Q: What does BEEF-vdW give for LaNiSb (P63/mmc)?
A: The density of states within about 0.4 eV of the Fermi level is 0.563 states/eV per atom.

Q: What does PBEsol give for RuTiTaO6 (#102) ((001) biaxial strain, ε = -1.5%)?
A: The volume is 10.7 Å³ per atom.

Q: What does r2SCAN give for HfAg8 (#139)?
A: The lowest optical phonon at the zone centre (negative if imaginary) is 77.62 cm⁻¹.

Q: What does MACE-MPA-0 (machine-learned potential) give for BaRh2Sn (Pmmn)?
A: The volume is 25.6 Å³ per atom.

Task: estimate the PBEsol result for Rb4KNaLi2Te4 (#121) (constrained to the Rb4NaAgLi2Te4 lattice).
Answer: shear modulus (Hill average) 8.59 GPa, Young's modulus (Hill average) 23.20 GPa, elastic constant C11 44.91 GPa, elastic constant C12 12.02 GPa and elastic constant C13 21.18 GPa

Task: estimate the HSE12 result for Mg2Pb2SSe3 (#156).
Answer: calculated band gap 2.16 eV

Q: What does GW (G₀W₀@r2SCAN) give for AlAsSSe3 (#1)?
A: The calculated band gap is 2.47 eV.

Task: estimate the HSE06+D3(BJ) result for HfZrVSe6 (#146) (constrained to the HfZrVS6 lattice).
Answer: calculated band gap 0.00 eV

Q: What does PBEsol give for RhRu6Pt (#187) (constrained to the RhCo6Pt lattice)?
A: The bulk modulus is 687 GPa.

Task: estimate the M06-2X result for Ag3AsS4 (silver thioarsenate) (#31) ((100) biaxial strain, ε = +2%).
Answer: calculated band gap 4.39 eV

Task: estimate the AM05 result for ZnTe (zinc telluride) (#186) ((0001) biaxial strain, ε = +2%).
Answer: energy relative to the unstrained cell 6.694 meV/atom and mean in-plane stress, positive in tension 1.911 GPa

Q: What does EAM (force field) give for NiAl3 (nickel trialuminide) (#47) ((001) biaxial strain, ε = -0.8%)?
A: The volume is 13.8 Å³ per atom.

Q: What does LAK give for B2Al2NP3 (P3m1)?
A: The formation energy is -0.51 eV per atom.

Task: estimate the WC result for L21 Co2FeSi ([001]–[110] shear strain: +5.4%) (remark: doubtful: the average over energy may be far from the value at the Fermi level itself, and can even change the other way).
Answer: density of states within about 0.2 eV of the Fermi level 1.178 states/eV per atom

Q: What does PBEsol+DMFT give for YMn2Sn2 (#139) (remark: not the ground state)?
A: The largest lasting moment of a d shell in the paramagnet is 3.031 μB and the largest instantaneous moment of a d shell is 3.303 μB.

Q: What does PBEsol give for BaLa2O2 (I4/mmm) (+1% biaxial strain in the (110) plane)?
A: The volume is 33.5 Å³ per atom.

Q: What does vdW-DF-cx give for La2Pd2Ag (#65) ((001) biaxial strain, ε = -2%)?
A: The density of states within about 0.2 eV of the Fermi level is 0.697 states/eV per atom.

Task: estimate the r2SCAN result for Ag2SnSbS4 (#10).
Answer: mean distance from the S site to its 6 nearest neighbours 2.750 Å

Q: What does r2SCAN give for YRu3Si2 (#191) ((10-10) biaxial strain, ε = -2%)?
A: The lattice constant c is 3.526 Å, the density is 7.929 g/cm³, the mean distance to the nearest neighbour is 2.510 Å, the shortest distance from Si to its first shell of neighbours is 2.376 Å, the longest distance from Si to its first shell of neighbours is 2.393 Å and the strain normal to the (10-10) plane is 2.038 %.

Task: estimate the r2SCAN result for Mn2Ag2AsS6 (C2/c) (remark: doubtful: the cells may differ in a second way, such as a distortion that only some of them made, so their differences needn't come from the stated change).
Answer: net magnetic moment 0.64 μB per atom

Q: What does PBEsol give for Sn2CoNi9 (#123)?
A: The density of states within about 0.4 eV of the Fermi level is 1.015 states/eV per atom, the spin polarisation near the Fermi level is -44.96 % and the largest spin moment on one atom is 1.876 μB.

Task: estimate the PBEsol result for TlAlW2O8 (P-3m1).
Answer: volume 16.5 Å³ per atom

Q: What does HSE06 give for SrCaPd2Sn4Si2 (#5)?
A: The density of states within about 0.2 eV of the Fermi level is 0.291 states/eV per atom.

Q: What does BEEF-vdW give for ordered Ga0.5Al0.5Bi (#25)?
A: The volume is 34.3 Å³ per atom.